First-principles data

According to transition-state theory on ωB97M-V//r2SCAN+rVV10, Mo(CO)6 adsorbed on a full inhibitor layer of butanoic acid (bound by nPrCOOH + NH2* → C4H7O2* + NH3; 4.3 per nm²) on a-Si₃N₄ with 4.3 NH₂/nm² and 4.3 NH/nm² (1.16 nm² cell, gas at 10 Pa) (remark: not checked against measurements; one patch of a glass that a learned potential made; the slab has a lower form; with estimated vibrations) has a log10 of the fractional coverage of physisorbed or chemisorbed intact molecules in equilibrium with the gas at 250 °C, not counting reactions of -7.7.

At the transition-state theory on ωB97M-V//r2SCAN+rVV10 level, trichloro(cyclopentadienyl)hafnium adsorbed on a full inhibitor layer of bis(dimethylamino)dimethylsilane (bound by SiMe2(NMe2)2 + H* → SiC4H12N* + C2H7N; 2.1 per nm²) on a-SiO₂ with a surface OH coverage of 4.1 per nm² (1.45 nm² cell, gas at 10 Pa) (remark: not checked against measurements; one patch of a glass that a learned potential made; the slab has a lower form; with estimated vibrations) shows a log10 of the fractional coverage of physisorbed or chemisorbed intact molecules in equilibrium with the gas at 250 °C, not counting reactions of -6.4.